Calculated properties

Compound; Space group; Case; Theory; HSE06 hybrid-functional diffusion barrier of zinc vacancies along the easiest route [eV]
K2Zn3Se4; #72; ion: Zn, by: vacancy, directions: 1; HSE06 (on a learned potential's structures, which DFT didn't relax again where its forces were small, with any size correction from that potential's own relaxations, and in HSE06's lattice); 0.45